Simulation summary

r2SCAN gives N on O's site next to Sn on Si's site in alpha-quartz SiO2 (P3221) (charge 0, C1 symmetry, local vibrational mode: the only one, mainly a stretch of Si-N, in a phonon gap) (remark: its lab check passed, but had no case like this) a wave number within the harmonic approximation of 944 cm⁻¹, a harmonic frequency ω with nitrogen-15 substituted for the defect's nitrogen-14 atom of 922 cm⁻¹ and a harmonic vibrational frequency with silicon-30 substituted for silicon-28 at a site 1.72 Å from the defect's nitrogen atom of 937 cm⁻¹.

ωB97M-V//ωB97X-D3(BJ) gives the electron-attachment-induced fragmentation of vapor-phase LaFCl₂ into LaFCl⁻ and neutral Cl (remark: not checked against measurements) an Eth (thermochemical, 0 K) of 4.30 eV.

r²SCAN+rVV10 gives initially bare Al(110), after adsorbing 13.3 Cl per nm² (0.90 nm² cell) (remark: a rebuilt layer, which a real surface needn't reach; this method missed its lab check on level shifts) a work function of 5.61 eV and a shift in work function (ΔΦ) caused by the surface modification of 1.44 eV.

B3LYP-D4/C-PCM with no outer waters gives [Mn(NH₃)(OH)(H₂O)₄]²⁺(aq) (octahedral, S = 2) a Mn–NH3 bond length of 2.046 Å, a Mn–OH bond length of 1.802 Å, a shortest Mn–OH2 bond length of 2.035 Å and a largest Mn–Ow bond distance of 2.239 Å.

r²SCAN ΔSCF on HSE06 geometries gives a Zn atom (bonded to 5 O at 1.96 to 2.25 Å; 2.4 Å into the amorphous InGaZn4O7 from the interface) in a stack of a-Al₂O₃ on a-InGaZn₄O₇ (remark: atoms' shifts narrowly missed their lab check; one small model of the interface) a Zn 2p binding energy shift relative to the average inside the amorphous InGaZn₄O₇ of -0.24 eV.

HSE06 on r²SCAN geometries predicts that an In atom (neighbours O at 2.05, 2.06, 2.19, 2.24 and 2.30 Å; nearest metal Zn at 3.06 Å; 4.37 Å from the defect) at an O vacancy (charge +1; the missing O was bonded to 1 Ga and 2 Zn; nearest metals Ga at 1.8 Å, Zn at 2.0 Å, Zn at 2.3 Å, Zn at 3.1 Å and Zn at 3.1 Å) in amorphous 1:1:4 indium-gallium-zinc oxide (remark: a learned potential made the glass; this form is never the stable one in HSE06) has a Ns↑ − Ns↓ in the atom's PAW sphere of 0.002 electrons, an on-site p spin magnetisation within the PAW radius of 0.002 electrons and an on-site d spin population (PAW sphere) of 0.000 electrons.

RPBE//rev-vdW-DF2 gives SiH₄ on Cl-precovered Mo(110) (8.9 Cl/nm²) (lateral cell area: 1.12 nm²) (remark: the same calculation in rev-vdW-DF2 missed its lab check on clean surfaces; an adsorbed state may be short-lived; it may split as it lands) an adsorption energy, with more negative values meaning stronger binding of 0.11 eV.

r²SCAN+rVV10 gives rock salt-type GaN:Mg,Zr (25% Mg, 25% Zr, relative to all cations) (fully relaxed Ga₂₄Mg₁₂Zr₁₂N₄₈ supercell, one special quasi-random structure) a cell volume divided by the number of cation sites of 20.80 Å^3.